First-principles data

Compound & Symmetry & System & Functional & Remark & Result & observed \\
\hline
Sb2Te3 (antimony(III) telluride) & Fdd2 & Sn_Sb, substitution level 1/12 & r2SCAN+SOC & doubtful: it includes the strain energy of another functional's geometry & substitution energy E_sub -0.29 eV & - \\
Bi3Te4 (bismuth telluride) & R-3m & two-dimensional crystal, layer count 2 & HSE06+D3(BJ) & doubtful & electronic DOS in a window of about ±0.2 eV centered on the Fermi energy 0.373 states/eV per atom & - \\
Fr3OI & P63/mmc & (10-10) surface, 7.0 Å film & r2SCAN & - & average nearest-neighbor distance 3.099 Å; film thickness measured between the outermost atomic centers 4.349 Å; closest atom–atom distance 2.840 Å & - \\
BaN3Br & P21/m & - & r2SCAN & doubtful & directionally averaged hole effective mass (harmonic mean) 1.330 m0 & - \\
ScAgSe2 (scandium silver selenide) & P2_12_12_1 & (001)-oriented surface, film thickness 13.1 Å & r2SCAN+SOC & - & theoretical minimum direct band gap 1.232 eV & - \\
Zr2PtPdAl2 & P-6m2 & - & rev-vdW-DF2 & - & electronic DOS in a window of about ±0.4 eV centered on the Fermi energy 0.610 states/eV per atom & - \\
LiCa2RuO6 & P21/c & neutral Li vacancy, 40-atom cell & PBEsol & - & electronic DOS in a window of about ±0.4 eV centered on the Fermi energy 0.481 states/eV per atom; degree of spin polarisation around E_F 22.57 %; net spin magnetic moment per cell 2.361 μB; largest local spin magnetic moment μ_spin 0.308 μB & - \\
Mg2Cd2ZnS5 (magnesium cadmium zinc sulfide) & Imm2 & (100)-oriented surface, film thickness 4.0 Å & HSE06 & - & average nearest-neighbor distance 2.354 Å; film thickness measured between the outermost atomic centers 2.451 Å; closest atom–atom distance 2.263 Å & - \\
BiHO6Se2 & - & V_Se^{×} (site 1 of 2) in a sheet, 30-atom supercell & r2SCAN+D3(BJ) & doubtful & E_vac − E_VBM 6.02 eV & - \\
Y-Sc-Ga compound YScGa & P4/nmm & Ga_Y^{×}, 24-atom cell, chemical potentials of the pure elements & r2SCAN+SOC & - & formation energy 1.25 eV & - \\
Mg2MnI6 (magnesium manganese iodide) & P-31m & - & SCAN+rVV10 & - & largest local spin magnetic moment μ_spin 4.472 μB & - \\
beta-osmium tetraphosphide & - & - & MGGAC & - & theoretical bandgap energy 1.81 eV & band gap 0.6 eV (h, triclinic, powder, 450 to 500 K, thermal gap, twice the resistivity activation energy, resistivity vs temperature) \\
Cd3SeTe2 & Cm & Sb_Te (site 3 of 4), substitution level 1/12 & HSE06 & - & substitution energy E_sub 2.10 eV & - \\
AmCl3 (americium(III) chloride) & P6_3/m & (0001)-oriented surface, film thickness 8.2 Å & PBEsol & - & net spin moment 1.50 μB per atom & - \\
CaMoO5Si & C2/c & Al_Si, substitution level 1/4 & HSE06 & doubtful: the run may have ended in a false, metastable or unconverged electronic or spin state & substitution energy E_sub 0.31 eV & - \\
orthorhombic barium orthosilicate & - & H_O (site 2 of 3), substitution level 1/16 & r2SCAN & - & net spin magnetic moment per cell 1 μB; largest local spin magnetic moment μ_spin 0.059 μB & - \\
YNi2Ga & P63/mmc & neutral Ni vacancy, 32-atom cell & PBEsol & - & electronic DOS in a window of about ±0.4 eV centered on the Fermi energy 0.612 states/eV per atom & - \\
VMo2NbS8 (vanadium molybdenum niobium sulfide) & Cm & v_Mo^{×} (site 2 of 2), 24-atom cell, chemical potentials of the pure elements & r2SCAN+D3(BJ) & doubtful: the cell, or its vacuum, may be too small for this result & formation energy 5.14 eV & - \\
V3Te2 (vanadium telluride) & I4/mmm & - & PBEsol+DMFT & - & maximum PM-phase persistent d-shell moment 0.227 μB; largest instantaneous d-electron local moment 1.938 μB & - \\
AsBiK2Mg2 & P4mm & Ca_Mg, substitution level 1/8 & r2SCAN & - & substitution energy E_sub -0.56 eV & - \\
Sc-Cu-Ga compound ScCu3Ga2 & P6_3/mmc & H_i^{×}, 36-atom cell, chemical potentials of the pure elements & HSE06 & doubtful: it includes the strain energy of another functional's geometry & formation energy -0.18 eV & - \\
MoRhP & Pnma & (010) surface, 3.9 Å film & r2SCAN & - & surface energy σ 2.25 J/m2 & - \\
As3Sb2TeY6 & P-1 & - & r2SCAN+SOC & - & electronic DOS in a window of about ±0.4 eV centered on the Fermi energy 0.208 states/eV per atom & - \\
MnTe2S6 & C2/m & sheet, 2 layers & HSEsol & - & E_vac − E_CBM 5.74 eV & - \\
Co4PtNi & Pmm2 & neutral Co-on-Ni antisite, 36-atom cell & PBEsol & - & electronic DOS in a window of about ±0.4 eV centered on the Fermi energy 1.106 states/eV per atom; degree of spin polarisation around E_F -56.41 %; net spin magnetic moment per cell 47.32 μB; largest local spin magnetic moment μ_spin 1.768 μB & - \\
Mg-Co-Ga compound MgCoGa2 & P2_1/c & (010)-oriented surface, film thickness 7.1 Å & TM & doubtful: the average over energy may be far from the value at the Fermi level itself, and can even change the other way & electronic DOS in a window of about ±0.2 eV centered on the Fermi energy 0.636 states/eV per atom & - \\
Ti-Ni compound Ti2Ni & - & (101) slab, approximately 14 Å thick, {310} in cubic notation, with niobium replacing the outermost titanium & PBEsol & - & average nearest-neighbor distance 2.567 Å; thickness d from the bottommost to the topmost atom 13.11 Å; substituent–host NN distance in the slab 2.602 Å & - \\
HfRhSi (hafnium rhodium silicide) & Pnma & (010)-oriented surface, film thickness 7.8 Å & LDA & - & vacuum work function 4.35 eV & - \\
Y6In2C (yttrium indium carbide) & Fm-3m & N_C, substitution level 1/4 & LDA & - & electronic DOS in a window of about ±0.4 eV centered on the Fermi energy 0.704 states/eV per atom & - \\
haydeeite (Cl2Cu3H6MgO6) & - & F_O, substitution level 1/18 & HSEsol & - & theoretical largest gap near E_F 1.515 eV; theoretical energy separation between the highest filled and lowest empty states 1.515 eV; net spin magnetic moment per cell 8 μB; largest local spin magnetic moment μ_spin 0.765 μB & - \\
Sr2RuTlO6 & C2/m & - & HISS & not the ground state & theoretical largest gap near E_F 2.563 eV; theoretical energy separation between the highest filled and lowest empty states 2.563 eV; largest local spin magnetic moment μ_spin 1.956 μB & - \\
Yb-Au compound YbAu2 & I4/mmm & (110)-oriented surface, film thickness 7.8 Å & r2SCAN & - & film thickness measured between the outermost atomic centers 5.336 Å & - \\